| formula | symmetry | case | method | remark | result |
|---|---|---|---|---|---|
| Si(100)-(2×1) passivated with one I per dimer atom (two per dimer) | - | etch step (*Si)2(*SiI)SiI → the surface without it + SiI2(g) (SiI2 leaving, with its neighbour's I), 1.18 nm² cell | r²SCAN+rVV10 | not checked against measurements; for the first to leave a perfect terrace; includes the strain of a crowded layer; the product is barely a minimum | reaction energy excluding product desorption 4.37 eV |
| h-BN | P6₃/mmc, hexagonal | Mg at the B position (Mg_B), at the measured lattice, charge 0, spin 1/2, about C1 symmetry, nucleus: N with 3 B at 1.44 to 1.45 Å, 2.4 Å from the atom with the most spin, mean of 2 alike | r²SCAN on HSE06 geometries | - | net spin within the atom's Voronoi cell 0.041 electrons |
| single Ta adatom on the Mg(0001) surface | - | - | transition-state theory on r²SCAN+rVV10 | this method missed its lab check on barriers; a lower route may have been missed; the prefactor is assumed, and may be tenfold off | per-path rate constant for adatom exchange with a surface atom at 25 °C 150 s⁻¹; per-path rate constant for adatom exchange with a surface atom at 100 °C 15000 s⁻¹; per-path rate constant for adatom exchange with a surface atom at 250 °C 2.8e+06 s⁻¹; per-path rate constant for adatom exchange with a surface atom at 400 °C 5.2e+07 s⁻¹ |
| a-InGaZnO₄ with 6.9 surface OH sites per nm² | - | band of the bend of OH bonded to Ga and In (mixed with the bend of OH bonded to two Zn; the lower in wavenumber of 2 such; one mode per cell) at the reacting site before the step O-H* + HfCl4 → O-HfCl3* + HCl, 1.2 nm² cell | DFT (PBEsol) | not checked against measurements; one small patch, and a learned potential made the glass; rough, from few k-points | in-plane IR intensity per cell (x + y) 84 km/mol |
| clean Al(111) surface after addition of 3.6 F/nm² | - | recoil ejection of AlF from the surface, kick along the outward normal to the group AlF as a whole with ligands that it shared with its neighbours, which has 8 Al-Al and 1 F-Al bonds to the surface and whose Al lies 3.72 Å below the highest atom, 0.83 nm² cell at 0 K, one trajectory after a recoil of 4.942 eV | r²SCAN molecular dynamics | - | E_kin,⊥(AlF) at t = 13.07 fs 4.31 eV; E_kin,⊥(AlF) at t = 23.79 fs 3.30 eV; E_kin,⊥(AlF) at t = 39.96 fs 2.03 eV; E_kin,⊥(AlF) at t = 57.89 fs 1.32 eV; E_kin,⊥(AlF) at t = 84.41 fs 0.74 eV; E_kin,⊥(AlF) at t = 113.47 fs 0.46 eV |
| amorphous In-Zn mixed oxide with a molar In-to-Zn ratio of 2:1 | - | In atom (bonded to 5 O at 2.09 to 2.31 Å), defect-free, quenched sample 8 | r²SCAN with semicore states | such values missed their lab check, which had only other elements; a learned potential made the glass | indium-115 quadrupolar coupling C_Q 237 MHz |
| anatase O₂Ti | I4₁/amd, tetragonal | Sc at the Ti position (Sc_Ti), net spin 0 μB at charge +1 and 1 μB at charge 0 | HISS | the same atoms are lower as another defect; the spin is unsure; may be a broken-symmetry spin state; such values missed their lab check | Franck–Condon energy E_FC in final charge state +1, from the ground-state geometry of initial charge state 0 1.51 eV; Huang–Rhys factor S for relaxation in charge state +1 from the geometry of charge state 0 34; effective phonon frequency ħΩ for charge state +1 in the +1/0 configuration coordinate diagram 41 meV; Franck–Condon energy E_FC in final charge state 0, from the ground-state geometry of initial charge state +1 1.65 eV; Huang–Rhys factor S for relaxation in charge state 0 from the geometry of charge state +1 34; effective phonon frequency ħΩ for charge state 0 in the +1/0 configuration coordinate diagram 44 meV |
| Ga-doped m-Hf₀.₂₅Zr₀.₇₅O₂ (P21/c), 12.5 cat% Ga, with 3.12% compensating O vacancies | - | stress-free, one quasi-random Zr21Hf7Ga4O62 cell | HSE06 hybrid DFT | not checked against measurements | mean electronic dielectric constant 4.33 |
| Si₃N₄ on polar-face GaN | - | N atom (bonded to 4 Ga at 1.94 to 1.99 Å; 3.1 Å from the defect's centre; 6.0 Å into the GaN from the interface at the N face (000-1) of GaN) at an N vacancy (charge 0; spin moment 1 μB; 6.0 Å into the GaN from the interface at the N face (000-1) of GaN) in a stack | r²SCAN ΔSCF on HSE06 geometries | atoms' shifts narrowly missed their lab check; one small model of the interface; the mean of any spin-split line | N 1s core-level shift relative to the same atom in the defect-free structure -0.01 eV |
| alpha-quartz GeO2 | P3121 | Mg on Ge's site, charge -1, spin 1/2, about C2 symmetry, nucleus: Ge with 4 O at 1.74 to 1.75 Å, 3.74 Å from the atom with the most spin, mean of 2 alike | DD-PBE0 on HSE06 geometries | the isotropic part lacks core polarization | isotropic ⁷³Ge hyperfine constant 0.50 MHz; uniaxial part (A∥ − A_iso)/2 of the Ge-73 hyperfine tensor -0.03 MHz |
| α-Al₂O₃ | R3̄c, rhombohedral | N-vacancy pair (N_O–v_O), net spin 0 μB at charge +1 and 1 μB at charge 0 | HISS | such values missed their lab check | E_em for electron capture at q = +1 (vertical, if radiative) 3.03 eV; vertical defect-to-conduction-band transition energy, initial charge 0 6.26 eV; vertical PL energy, valence band hole captured by the defect at q = 0 3.19 eV; Franck-Condon photoionization energy for hole release from charge +1 6.42 eV |
| substitutional Ag at the Ti site 2.8 Å below the Si/Ti-terminated C54-TiSi₂(131) surface | - | axes a < b < c | BEEF-vdW on rescaled rev-vdW-DF2 geometries | the same calculation in rev-vdW-DF2 missed its lab check on pure metals | substitutional energy of Ag at the Ti site (μ_Ag and μ_Ti from the pure solids) 3.45 eV; segregation energy relative to the equivalent site 4.6 Å below the surface (negative if this site is favored) 0.25 eV |
| amorphous oxide with a metal composition of In:Ga:Zn = 5:1:6 | - | Ga atom (neighbours O at 1.82, 1.87 and 1.92 Å; H at 1.62 Å; nearest metal In at 2.96 Å; 1.62 Å from the defect) at an O vacancy holding one H (charge +1; as H on metal; the missing O was bonded to 3 In and 1 Ga; nearest metals Ga at 1.7 Å, In at 2.4 Å, In at 2.4 Å, In at 2.8 Å and Zn at 3.5 Å) | HSE06 ΔSCF on r²SCAN geometries | not checked against measurements; a learned potential made the glass; without the cell's charged background, about 0.2 eV higher per unit of positive charge | ΔBE(Ga 2p) relative to the Ga mean in the defect-free film -0.10 eV |
| amorphous Ga-Zn mixed oxide with a molar Ga-to-Zn ratio of 1:2 | - | Zn atom (bonded to 4 O; 3.77 Å from the defect) at an O vacancy holding two H (charge 0; as two H on metals; the missing O was bonded to 4 Zn; nearest metals Zn at 1.6 Å, Zn at 1.8 Å, Zn at 2.3 Å, Zn at 2.6 Å and Zn at 3.4 Å) | r2SCAN meta-GGA | not checked against measurements; a learned potential made the glass; with the core hole its sign may differ | Zn 1s BE shift (initial state only) vs. mean Zn BE of the defect-free film 0.22 eV; initial-state Zn 1s core-level binding energy shift relative to the same atom in the defect-free structure -0.04 eV |
| cubic O₃Sc₂ | - | Ag at the Sc position (Ag_Sc), on the 8a site with 6 O neighbours at a mean 2.12 Å | r²SCAN with HSE06 band edges | less sure for a partly filled d or f shell; the host's gap may be too narrow | (2-/-) thermodynamic transition level above the valence band edge 2.80 eV; (2-/-) thermodynamic transition level below the conduction band edge 2.90 eV |
| zinc-blende GaAs | F-43m | Be on Ga's site next to a vacancy of As, net spin 1 μB at charge -1 and 0 μB at charge -2 | HSE06 hybrid DFT | one charge is never the lowest (negative U); the pair isn't bound at some charges; one vibration describes it poorly; such barriers missed their lab check, and real ones can be far lower | classical activation energy for electron capture at charge -1, from the CC diagram 0.05 eV; electron capture barrier from Marcus theory (initial charge state -1) 0.02 eV; Marcus barrier height for hole trapping at the defect with charge -2 0.24 eV |
| clean Si(001)-2×1, strained by +1.5% in its plane | - | neutral P atom on Si's site, 2.44 nm² cell | r²SCAN+rVV10 | the reference's carrier lies at the surface, so it depends on that one's depth | change in the cell's outward dipole (with P in the sixth atomic layer, from the slab with P in the ninth atomic layer) 0.33 e Å |
| amorphous ZrO2 on amorphous SiO2 | - | Zr atom (bonded to 6 O at 1.95 to 2.46 Å and 1 H at 1.98 Å; bonded to the added H; 1.4 Å into the amorphous ZrO2 from the interface) at interstitial H (charge -1; 3.1 Å into the amorphous ZrO2 from the interface) in a stack | HSE06 ΔSCF | atoms' shifts narrowly missed their lab check; one small model of the interface | ΔBE(Zr 3d) vs. the interior mean of defect-free amorphous ZrO₂ -0.35 eV |
| amorphous In-Ga mixed oxide with a molar In-to-Ga ratio of 2:1 | - | In atom (neighbours O at 2.07, 2.11, 2.15, 2.15 and 2.16 Å; nearest metal Ga at 3.03 Å; 2.21 Å from the defect) at an O vacancy (charge +2; the missing O was bonded to 4 In; nearest metals In at 2.2 Å, In at 2.4 Å, In at 2.6 Å, In at 2.7 Å and In at 3.5 Å) | r2SCAN meta-GGA | not checked against measurements; a learned potential made the glass; without the cell's charged background, about 0.2 eV higher per unit of positive charge; with the core hole its sign may differ | In 1s BE shift (initial state only) vs. mean In BE of the defect-free film 0.21 eV; initial-state In 1s core-level binding energy shift relative to the same atom in the defect-free structure 0.64 eV |
| O-covered Ir(111) (0.25 ML, fcc sites, 2×2) | - | O atom (bonded to C; one of 2 alike) of intact adsorbed Co(CO)3(NO), coverage 0.98 per nm² | r²SCAN ΔSCF on r²SCAN+rVV10 geometries | not checked against measurements; partly dissociated, with a bond stretched by over 18%; at best metastable, as a reacted form is lower | O 1s binding energy shift relative to O bonded to C in gas-phase Co(CO)₃(NO) (work function of the adsorbate-free surface added) -1.85 eV; O 1s BE shift, initial-state part (adsorbate-free surface WF added, reference: O bonded to C in gas-phase Co(CO)₃(NO)) 0.57 eV; O 1s BE shift due to final-state effects, referenced to O bound to C in Co(CO)₃(NO) vapor (WF of the adsorbate-free surface added to the BE) -2.42 eV |
| oxygen vacancy in amorphous In–Zn–O (In:Zn = 1:2) | - | 156-atom sample no. 2, Fermi level at the conduction band minimum, against ½O2 | HISS | a learned potential made the glass; not checked against measurements | min. E_f over sites (charge state +2) 2.47 eV |
| Co | P63/mmc | cleavage through a sheet of interstitial He in the (0001) plane, 4.78 He per nm² or 1 per 4 primitive cells of the plane, neutral cell, cut between atomic planes 1.98 Å apart | RPBE on rescaled PBEsol geometries | not checked against measurements | segregation energy per He atom from the bulk to the relaxed fracture surface (negative for an embrittler) -4.92 eV; relative change in relaxed work of separation with respect to the pure crystal -94.6 %; relaxed W_sep (total for the two surfaces) 0.204 J m⁻² |
| amorphous Ga-Zn mixed oxide with a molar Ga-to-Zn ratio of 2:1 | - | Ga atom (neighbours O at 1.83, 1.84 and 1.87 Å; nearest metal Ga at 2.71 Å; 1.72 Å from the defect) with the most spin in its sphere at an O vacancy (charge +1; the missing O was bonded to 2 Ga and 1 Zn; nearest metals Ga at 1.7 Å, Ga at 1.7 Å, Zn at 2.1 Å, Zn at 3.6 Å and Zn at 3.8 Å) | r2SCAN meta-GGA | a learned potential made the glass; this form is never the stable one in HSE06 | local s spin magnetization inside the PAW sphere 0.063 electrons; l = 1 projected spin population in the atom's PAW augmentation sphere 0.088 electrons; net spin of d character in the atom's projector augmented-wave sphere 0.007 electrons |
| zinc-blende ZnS(110), with one H2S for each top Zn, a third of them split into SH and H | - | recoil ejection of Zn(SH) from the surface, kick along the outward normal to the group Zn(SH) as a whole, which has 3 Zn-S bonds to the surface and whose Zn lies 2.71 Å below the highest atom, 1.22 nm² cell at 0 K, one trajectory after a recoil of 10.83 eV | r²SCAN molecular dynamics | - | outward z-displacement of Zn(SH) at time 92.92 fs 3.50 Å; outward z-displacement of Zn(SH) at time 112.72 fs 4.03 Å; outward z-displacement of Zn(SH) at time 134.72 fs 4.52 Å; outward z-displacement of Zn(SH) at time 161.12 fs 5.03 Å; outward z-displacement of Zn(SH) at time 191.92 fs 5.53 Å; outward z-displacement of Zn(SH) at time 229.32 fs 6.02 Å |
| amorphous oxide with a metal composition of In:Ga:Zn = 2:3:1 | - | In atom (bonded to 4 O; to 5 O without the defect; 3.90 Å from the defect) at an O vacancy (charge 0; the missing O was bonded to 1 In, 1 Ga and 2 Zn; nearest metals Ga at 1.3 Å, Zn at 1.8 Å, Zn at 1.9 Å, In at 2.4 Å and In at 3.3 Å) | r2SCAN meta-GGA | not checked against measurements; a learned potential made the glass; with the core hole its sign may differ | In 1s BE shift (initial state only) vs. mean In BE of the defect-free film 0.27 eV; initial-state In 1s core-level binding energy shift relative to the same atom in the defect-free structure -0.10 eV |
| bilayer of ZrSSe (S-Zr-Se from the bottom) on GaSe with its upper layer shifted 7/12 of the cell's long diagonal from AbbA AcB stacking | - | sites lettered from the bottom, anions in capitals, strained to a common lattice, AbbA BaC is at 1/3 | r²SCAN+rVV10 | not checked against measurements | total energy relative to the AbbA BaC-stacked bilayer -1.74 meV per unit cell; interlayer spacing d (between the facing atomic planes) 3.194 Å; electrostatic potential of the top vacuum region relative to the bottom one -119.3 mV |
| β-Si₃N₄(0001) surface terminated with 6.0 NH₂ and 6.0 NH per nm² | - | band of the Si-N stretch of NH2 bonded to Si (one mode per cell) at the reacting site after the step N-H* + N-HfCl3* → (N)2HfCl2* + HCl (earlier: HfCl4 binds at N-H and loses Cl as HCl), 1.5 nm² cell | DFT (PBEsol) | not checked against measurements; another conformer than in r2SCAN+rVV10; the product may have lower forms; rough, from few k-points | in-plane IR intensity per cell (x + y) 66 km/mol |
| a shorted capacitor of tetragonal (P4mm) PbZr0.5Ti0.5O3 (001) between Ir(001) electrodes | - | 16 cation planes thick, ending in (Zr,Ti)O2 below and PbO above, ordered alloy, fcc Ir strained to fit the film, abrupt single-domain model, at the top electrode | PBEsol with a finer k-mesh on r²SCAN+rVV10 geometries | the same calculation in r2SCAN+rVV10 missed its lab check; a band edge is near the Fermi level in r2SCAN+rVV10, so carriers may spill into the film; includes any change in the interface's bonding | change in electron Schottky barrier height on polarization reversal (P away from minus toward the electrode) 0.07 eV |
| (2×2)-O/Ru(0001), 0.25 ML in hcp hollow sites | - | band of the antisymmetric C-H stretch of CH3 bonded to N (the higher in wavenumber of 2 such; one mode per cell) at the reacting site after the step SiMe3(NMe2) → SiMe3* + NMe2*, 1.0 nm² cell | DFT (PBEsol) | such values missed their lab check in r2SCAN+rVV10; the product may have lower forms | wave number (harmonic) 2992 cm-1 |
| inward hopping of F at the Si termination of NiSi₂(111) | - | the most weakly bound atom of an adsorbed layer of 5.9 F atoms/nm² (3 per cell), with the others left on the surface, from its most stable site on the surface to that up to 2.58 Å deep | BEEF-vdW + harmonic transition-state theory on rescaled rev-vdW-DF2 geometries and vibrations | not checked against measurements; a whole plane shifted sideways, so it may depend on the slab's size; the saddle leads to a state with another adatom moved | log₁₀[k(200 °C)/s⁻¹] -31.1; log₁₀[k(300 °C)/s⁻¹] -23.6; log₁₀[k(400 °C)/s⁻¹] -18.3 |
| silicon vacancy near the interface between SiO₂ and Si₀.₇₅Ge₀.₂₅(001) strained to the Si lattice | - | 3.5 Å into the Si0.75Ge0.25 from interface 1 | HSE06 hybrid DFT | one site in one model; one charge is only metastable; the defect moves or rebonds away from this site; a nearby site is lower; a lower state of another sort isn't counted; includes a wider rearrangement of the stack; this method missed its lab check | ε(+2/0) − E_VBM, Si₀.₇₅Ge₀.₂₅ -0.19 eV |
| monoclinic Ga₂O₃ | - | Zr-vacancy pair (Zr_Ga–v_Ga), on the Ga site with 4 O neighbours at a mean 1.84 Å and the Ga site with 4 O neighbours at a mean 1.84 Å, net spin 2 μB at charge +2 and 1 μB at charge +1 | DD-r²SCAN | the same atoms are lower as another defect; one charge is never the lowest (negative U); the pair isn't bound at some charges | configuration coordinate displacement ΔQ for the +2/+1 transition 6.99 amu^½ Å; max. atomic displacement, +2/+1 0.69 Å |